Calculated properties

compound; case; theory; remark; sulfur-33 hyperfine interaction principal value closest to zero [MHz]; sulfur-33 hyperfine interaction principal value of second-largest magnitude [MHz]; ³³S A-tensor eigenvalue with the largest absolute value [MHz]
monoclinic HfO2; defect pair of a substitutional C impurity at the O site and a substitutional S impurity at the O site (CO–SO), charge -1, spin 1/2, on the O site with 4 Hf at a mean 2.20 Å and the O site with 3 Hf at a mean 2.08 Å, about C1 symmetry, nucleus: S with 4 Hf at 2.37 to 3.02 Å, 1 C at 2.39 Å and 1 O at 2.70 Å, part of the defect, 2.39 Å from the atom with the most spin; HSE06; "this charge is never the stable one; the isotropic part lacks core polarization"; 36.3; 36.8; 95.7